Calculated properties

## amorphous HfO<sub>2</sub> film surface with an areal OH density of 6.7/nm², reaction [C6H6N]* + Ru(tmm)(CO)3 → [C6H6N]Ru(tmm)(CO)2* + CO (Ru(tmm)(CO)3 = tricarbonyl(trimethylenemethane)ruthenium) at a full inhibitor layer of aniline (bound by aniline + OH* → C6H6N* + H2O; 4.2 per nm²), 1.19 nm² cell, gas at 10 Pa
transition-state theory on ωB97M-V//r²SCAN+rVV10 results
remark: not checked against measurements; from a constrained structure, not a true saddle; one patch of a glass that a learned potential made; the final products' energy is unknown; with estimated vibrations
log10 of the site-normalized net reaction rate in s⁻¹ at 150 °C, with competing channels neglected: -45.2
log10 of the site-normalized net reaction rate in s⁻¹ at 250 °C, with competing channels neglected: -36.6
log10 of the site-normalized net reaction rate in s⁻¹ at 350 °C, with competing channels neglected: -30.8

## nitrogen substituting for oxygen in amorphous InGaZnO<sub>4</sub>, at an O site originally bonded to Ga at 1.90 Å, Zn at 2.13 Å, In at 2.18 Å, In at 2.25 Å
r²SCAN results
remark: a learned potential made the glass; not checked against measurements, and a related check on crystals missed; a single hole may be bound too weakly; one site in one model
effective correlation energy U: 0.16 eV

## vacant O site near the boundary between non-crystalline Al<sub>2</sub>O<sub>3</sub> and non-crystalline InGaZn<sub>4</sub>O<sub>7</sub>, 0.2 Å into the amorphous Al2O3 from interface 1, at a site bonded to 1 Al + 1 Ga + 2 Zn
r²SCAN results
remark: one site in one model; a metastable level in HSE06; a nearby site is lower; a lower state of another sort isn't counted; not converged with the cell's size; the same calculation in HSE06 missed its lab check
Fermi level above the amorphous InGaZn<sub>4</sub>O<sub>7</sub> VBM at which charge states +1 and 0 have equal formation energy: 1.25 eV

## ruthenium deposition on Ru(0001) via successive CpRuMe(CO)2 and (CH₃)₂NNH₂ thermal ALD half-cycles, doses: 10 Pa for 2 s then 100 Pa for 10 s, with 5 s purges
a mean-field microkinetic model on r²SCAN+rVV10//rev-vdW-DF2 (worse than guessing on published processes) results
remark: this model missed its lab check; the model has no sink for the precursor's carbon, so any that stays limits growth; no growth of Ru, with solid C favoured; that may be false, as this functional puts deposition too far uphill
net Ru GPC at 100 °C: 0.00 atoms/nm²
net Ru GPC at 200 °C: 0.00 atoms/nm²
net Ru GPC at 300 °C: 0.00 atoms/nm²
net Ru GPC at 400 °C: 0.00 atoms/nm²

## vacant O site near the boundary between non-crystalline SiO<sub>2</sub> and non-crystalline InGaZnO<sub>4</sub>, 5.9 Å into the amorphous SiO2 from interface 2, total charge 0, reaction: Si-Si + a free H atom → Si• + H-Si, or a bridge of H
HISS results
remark: one path at one site in one model; not checked against measurements
E<sub>TS</sub> − E<sub>IS</sub>: 0.08 eV

## CHF3 adsorbed on bare NiSi(010), in the setting Pnma, whose b is the shortest axis, coverage 0.89 per nm², intact
r²SCAN+rVV10 results
remark: the thin slab distorts; the surface is metastable, as it has a lower form
distortion energy of the surface on adsorption: 0.00 eV
adsorbate distortion energy: 0.00 eV
interaction energy between the distorted adsorbate and distorted surface: -0.27 eV
nonlocal vdW term of the adsorption energy: -0.16 eV
adsorption ΔZPE: 0.01 eV
highest-frequency harmonic mode of the adsorbate: 3084 1/cm

## α-cristobalite SiO<sub>2</sub>(101) surface with a single-silanol density of 4.9 nm⁻², reaction O-Si(SiCl3)Cl2* + H2O + H2O → O-Si(SiCl3)Cl(OH)* + HCl + H2O (co-reactant's ligand exchange; following O-H* + Si2Cl6 → O-Si(SiCl3)Cl2* + HCl; the grafted Si is bonded to one O of the surface; SiCl3 = trichlorosilyl), 1.63 nm² cell
r²SCAN+rVV10 results
change in activation energy on including ZPE, with the adsorbed state as the initial state: -0.04 eV
ΔE<sub>ZPE</sub> of the TS with respect to the separated reactants: 0.16 eV
zero-point correction to the co-adsorption energy of both molecules before reaction: 0.20 eV
ΔZPE of reaction (separated reactants → separated products): -0.05 eV

## a free-standing (110) film of 8 cation layers cut from polar orthorhombic (Pca21) ZrO2, polar axis c, 2×1 cell, bare
r²SCAN+rVV10 results
remark: not checked against measurements
bulk-normalized polar displacement at the slab center (component along the bulk polarization): 96 %
size of the in-plane polar shift between the cation and anion sublattices in the middle of the film: 0.278 angstrom
unsigned cation–anion polar displacement along the film normal at mid-thickness: 0.000 angstrom

## reaction SiH<sub>4</sub>* + Cl* → SiH<sub>3</sub>* + HCl* on Ni-terminated δ-Ni<sub>2</sub>Si(100) (axes b < a < c)
harmonic transition-state theory on optB88-vdW//rev-vdW-DF2 results
remark: the same calculation in rev-vdW-DF2 missed its lab check on barriers
lg(k<sub>f</sub>/s⁻¹) at 200 °C, site-normalised, unit coverages: 2.7
lg(k<sub>f</sub>/s⁻¹) at 300 °C, site-normalised, unit coverages: 4.5
lg(k<sub>f</sub>/s⁻¹) at 400 °C, site-normalised, unit coverages: 5.8
log10(k<sub>rev</sub>/s⁻¹) at 300 °C, per site at unit coverages: 10.2

## gas-phase complex formed between Al(CH<sub>3</sub>)<sub>3</sub> and SiF(OH)(OSiH<sub>3</sub>)<sub>2</sub> before they react to yield Al(OSiF(OSiH<sub>3</sub>)<sub>2</sub>)(CH<sub>3</sub>)<sub>2</sub> and CH<sub>4</sub>, singlet; second reactant: a molecular model of a silanol beside a fluoride; surface modeled: silica
ωB97X-D3(BJ) results
entropy change from the isolated reactants at 298 K and 1 bar: -197.5 J/(mol K)
Hirshfeld group charge Q of the atoms originating from the first reactant: -0.22 e

## MoO<sub>2</sub>I<sub>2</sub> + BH<sub>3</sub> → MoH(O)<sub>2</sub>I + BH<sub>2</sub>I (gas-phase ligand exchange)
PBE0-D3(BJ)//ωB97X-D3(BJ) results
remark: not checked against measurements
molar reaction enthalpy Δ<sub>r</sub>H at T = 298 K: 59.1 kJ mol⁻¹

## zinc-blende AlAs, vacancy-vacancy pair (V<sub>Al</sub>–V<sub>As</sub>), charge -2, atom: As with 3 Al at 2.40 to 2.42 Å, 2.2 Å from the defect
PBEsol ΔSCF on r²SCAN geometries results
remark: such values missed their lab check
ΔE<sub>B</sub>(As 3d) relative to the perfect crystal: -1.37 eV

## decomposition of surface-bound Ta(CO)<sub>4</sub> to surface-bound Ta(CO)<sub>3</sub> and CO on silicon-terminated TaSi<sub>2</sub>(10-12)
harmonic transition-state theory on rev-vdW-DF2 results
remark: this method missed its lab check on barriers; the surface itself rearranges; the barrier may be too low, as DFT didn't follow the whole path
log10 of the forward rate constant in s⁻¹ at 200 °C: 9.1
log10 of the forward rate constant in s⁻¹ at 300 °C: 9.9
log10 of the forward rate constant in s⁻¹ at 400 °C: 10.4

## pristine W(110), MoCl5 adsorbed on a full inhibitor layer of HCOOH (bound by HCOOH → CHO2* + ½ H2; 7.4 per nm²), less one molecule per cell,, 1.48 nm² cell
r²SCAN+rVV10 results
remark: not checked against measurements
energy change on adsorption of the intact molecule (negative if bound): -2.30 eV

## diamond cubic Si (Fd-3m), Cu on Si's site, charge +1, spin 1, about C3v symmetry, nucleus: Si with 4 Si at 2.36 Å, 7.7 Å from the atom with the most spin, mean of 6 alike
HSE results
remark: the ground state is unsure; the isotropic part lacks core polarization
eigenvalue of A(²⁹Si) closest to zero: -0.97 MHz
²⁹Si A-tensor principal component of second-largest magnitude: -1.10 MHz
largest-magnitude principal value of the ²⁹Si hyperfine tensor: -3.98 MHz

## the gas-phase reaction Ga(OH)3 → Ga(OH)2 + OH
PBE0-D3(BJ) results
reactant Ga-O distance to the leaving group: 1.766 angstrom
total Wiberg-Mayer bond order to the leaving ligand: 0.86
relaxed bond stiffness (inverse compliance) of the bond being cleaved: 394 N/m
Σq_Bader over the atoms of the leaving ligand, reactant state: -0.63 e
ΔE<sub>elec</sub> for dissociation into unrelaxed fragments: 427 kJ mol⁻¹

## gaseous N,N'-diisopropyl-N'',N''-dimethylguanidine (Hguan), C atom (bonded to H, N and 2 C; C-N 1.45 Å, C-C 1.52 to 1.53 Å), isolated molecule
r²SCAN on r²SCAN+rVV10 geometries results
C Bader charge (ground state): 0.47 e
C Bader charge (core-hole state, incl. hole charge): -0.70 e

## reaction Mo(O)HCl(g) + e⁻ → MoOCl(g) + H⁻(g)
B2GP-PLYP-D3(BJ)//ωB97X-D3(BJ) results
remark: not checked against measurements
minimum energy thermochemically required for the reaction at 0 K: 2.37 eV

## amorphous Al2O3 with 7.2 OH per nm², reaction O-H* + MoCl5 → O-MoCl4* + HCl at a full inhibitor layer of dichlorodimethylsilane (bound by SiMe2Cl2 + H* → SiC2H6Cl* + HCl; 3.6 per nm²), less one molecule per cell,, 1.11 nm² cell
optB88-vdW//r²SCAN+rVV10 results
remark: not checked against measurements; one patch of a glass that a learned potential made; the slab has a lower form
E<sub>TS</sub> − E(separated reactants): 0.43 eV
reaction barrier from the adsorbed state: 1.30 eV
shift of the transition-state energy by the inhibitor, inhibited less uninhibited surface, each at its best site: 1.66 eV
reaction energy from the separated reactants to the adsorbed products: -0.12 eV
energy of the separated products relative to the separated reactants: -0.44 eV

## I in place of one Si atom 4.4 Å below the Co/Si-terminated CoSi(100) surface
RPBE on rescaled rev-vdW-DF2 geometries results
remark: the same calculation in rev-vdW-DF2 missed its lab check on pure metals; the clean slab may be magnetic
energy to replace one silicon atom with iodine, referred to gaseous HI less half a molecule of H<sub>2</sub> and to solid silicon: 5.91 eV

## aqueous Si-O scission with OH⁻ as the etching species (Si(OH)<sub>3</sub>-OSiH<sub>3</sub> cluster for SiO<sub>2</sub>), 2 further explicit waters, etchant at 1 mol/L, associative path
ωB97M-V/C-PCM//B3LYP-D4 results
remark: this method missed its lab check
Gibbs energy of activation at 25 °C taken as the largest increase from the reactants or any preceding minimum: 44.2 kJ mol⁻¹
log10 of the Eyring rate constant per bond (s⁻¹) at 25 °C and 1 M etchant: 5.1

## the gas-phase reaction GeCl3(acac) → GeCl3 + acac, acac: acetylacetonato
PBE0-D3(BJ) results
smallest Ge-O interatomic distance to the leaving ligand in the reactant: 1.850 angstrom
d<sub>max</sub>(Ge-O) to the leaving ligand in the reactant: 2.009 angstrom
total Wiberg-Mayer bond order to the leaving ligand: 0.97
Σq_Bader over the atoms of the leaving ligand, reactant state: -0.58 e
ΔE<sub>elec</sub> for dissociation into unrelaxed fragments: 375 kJ mol⁻¹

## the reaction CH2CN* → CHCN* + H* on Si-terminated NiSi2(111)
rev-vdW-DF2 results
r(C···H) of the scissile bond in the transition structure: 1.63 angstrom
magnitude of the imaginary frequency at the transition state in the rigid-slab approximation: 1153 1/cm
transition-state net Bader charge of the adsorbate: -1.35 e
zero-point energy correction to the forward activation energy: -0.18 eV

## thermal-mode ALD of MoSi<sub>2</sub>, step 1 MoF<sub>6</sub>, step 2 Si<sub>3</sub>H<sub>8</sub>, on the Si-terminated tetragonal MoSi<sub>2</sub>(112) growth surface, doses: 10 Pa for 2 s then 100 Pa for 10 s, with 5 s purges
a mean-field microkinetic model on rev-vdW-DF2 (worse than guessing on published processes) results
remark: this model missed its lab check; some by-products' volatility is assumed; saturation is unsure, as dense layers rebuild the surface; rests on which adsorbates are assumed to crowd each other; the precursor may go on decomposing, so the real window may end far lower; a dose's limit may be the assumed depth at some temperatures; near this end, the cycles swing, perhaps falsely, and their mean is taken
T<sub>min</sub> of the ALD window (scan range 50–400 °C): 225 °C

## dissociative electron capture by Ge(SiH<sub>3</sub>) in the gas phase to form Ge⁻ and SiH<sub>3</sub>
r²SCAN-D4//ωB97X-D3(BJ) results
remark: not checked against measurements
minimum energy thermochemically required for the reaction at 0 K: 0.87 eV

## a single Cu adatom on Ta(110) with Pd in a quarter of its top layer
transition-state theory on PBEsol with r²SCAN+rVV10's prefactor results
remark: not checked against measurements; the added element's arrangement is assumed
hop frequency per pathway in the easiest direction at 25 °C: 140000 s⁻¹
hop frequency per pathway in the easiest direction at 100 °C: 3.8e+06 s⁻¹
hop frequency per pathway in the easiest direction at 250 °C: 1.7e+08 s⁻¹
hop frequency per pathway in the easiest direction at 400 °C: 1.4e+09 s⁻¹

## CaIr<sub>2</sub>B<sub>2</sub> (Fddd, no. 70), r2SCAN structure, axes a < b < c
r²SCAN + Boltzmann transport with a constant mean free path results
remark: this method missed its lab check; the mean Hall coefficient's sign depends on the scattering that is assumed; the bands' parts of the mean Hall coefficient nearly cancel, so unequal scattering could change even its sign; so anisotropic that a polycrystal's value can lie far from the mean
initial slope dρ_H/dB of the ordinary Hall resistivity for B ∥ a at 295 K (negative if electron-like): 17.8 ×10⁻¹⁰ m³/C
295 K ordinary Hall coeff. (low field, B along b, − for electrons, + for holes): 8.05 ×10⁻¹⁰ m³/C
normal Hall coefficient at 295 K in a weak magnetic field parallel to c (negative for n-type conduction): -10.4 ×10⁻¹⁰ m³/C
direction-averaged initial slope dρ_H/dB of the ordinary Hall resistivity at 295 K (negative if electron-like): 5.17 ×10⁻¹⁰ m³/C

## Mo<sub>5</sub>Si<sub>3</sub> (I4/mcm, no. 140), molybdenum interstitial, in an open site, not as a dumbbell, lowest such form found
PBEsol + dilute-defect thermodynamics with r²SCAN vibrations results
remark: not checked against measurements
log10 c<sub>eq</sub> (per lattice site) at 400 °C, stoichiometric composition: -42.1
log₁₀ of the thermal-equilibrium defect concentration per lattice site at 400 °C for an 0.2 at.% Mo excess: -39.7
log₁₀ of the thermal-equilibrium defect concentration per lattice site at 400 °C for an 0.2 at.% Si excess: -44.5

## bare Mo(110) surface, surface Mo atom (bonded to 10 Mo, and to S of the adsorbate; level with the adsorbate-free surface's top heavy atom; one of 3 alike) beside reacted COS (split into CO (on Mo) and S (on Mo)), coverage 0.89 per nm²
r²SCAN+rVV10 results
remark: other products may be lower
shortest Mo-Mo bond distance: 2.66 angstrom
longest Mo-Mo bond distance: 3.32 angstrom
d(Mo–S_ads): 2.38 angstrom

## amorphous In-Zn-O with In:Zn = 1:1, O atom (bonded to 2 In and 2 Zn; 2.99 Å from the defect) at interstitial H (charge -1; as H on metal; nearest metals Zn at 1.7 Å, Zn at 1.8 Å, In at 2.2 Å, Zn at 3.3 Å and Zn at 3.3 Å)
r²SCAN results
remark: such values missed their lab check; a learned potential made the glass; usually not the lowest form at this charge; includes a lasting rearrangement of the glass
¹⁷O quadrupolar coupling constant C_Q: 2.78 MHz
EFG tensor asymmetry: 0.49

## Li–Cl pair (neutral atoms, isolated), lowest electronic state found, relative to the separate atoms
scalar-relativistic PBE0 results
remark: not checked against measurements
two-body interaction energy at 0.05 Å separation: 10454.7 eV
two-body interaction energy at 0.07 Å separation: 6681.1 eV
two-body interaction energy at 0.1 Å separation: 3984.4 eV
two-body interaction energy at 0.125 Å separation: 2809.9 eV
two-body interaction energy at 0.15 Å separation: 2084.8 eV
two-body interaction energy at 0.2 Å separation: 1278.7 eV

## the aqueous equilibrium [SiO(OH)3]⁻ + C2H4O3 ⇌ [Si(C2H2O3)(OH)3]⁻ + H2O, ligand, in any protonation state: glycolate
ωB97M-V/SMD//B3LYP-D4 with no outer waters results
remark: not checked against measurements, and ωB97M-V/SMD's mean absolute error on binding constants is 8.1 log units
log10(K<sub>eq</sub>) at T = 25 °C: 9.8
standard free energy of reaction (ΔG°_r, 25 °C): -55.9 kJ mol⁻¹